{"formula": "baddeleyite-type hafnium oxide", "case": "substitutional Co impurity at the Hf site, charge +2, spin 3/2, about C1 symmetry, nucleus: O with 1 Co at 1.84 Å and 2 Hf at 2.11 to 2.15 Å, 1.84 Å from the atom with the most spin", "xc": "HSE06 hybrid DFT", "remark": "a lower, rearranged state exists; the ground state is unsure", "isotropic part of the ¹⁷O hyperfine tensor [MHz]": -3.16, "anisotropic ¹⁷O hyperfine coupling constant b (A∥ = a + 2b) [MHz]": 4.02, "oxygen-17 quadrupole coupling constant (QCC) [MHz]": -7.41, "quadrupole asymmetry parameter": 0.42, "site spin magnetisation (Voronoi-cell integration) [electrons]": 0.023, "s-orbital spin population in the atom's PAW sphere [electrons]": 0.001}
{"formula": "α-quartz silica", "case": "substitutional Ge impurity at the Si site complexed with a substitutional Ge impurity at the Si site, charge -1, spin 1/2, about C1 symmetry, nucleus: O with 1 Si at 1.59 Å and 1 Ge at 1.79 Å, 1.79 Å from the atom with the most spin", "xc": "HSE06 hybrid DFT", "remark": "this charge is never the stable one", "isotropic part of the ¹⁷O hyperfine tensor [MHz]": -31.8, "anisotropic ¹⁷O hyperfine coupling constant b (A∥ = a + 2b) [MHz]": -4.12, "oxygen-17 quadrupole coupling constant (QCC) [MHz]": -5.74, "quadrupole asymmetry parameter": 0.30, "site spin magnetisation (Voronoi-cell integration) [electrons]": 0.025, "s-orbital spin population in the atom's PAW sphere [electrons]": 0.004}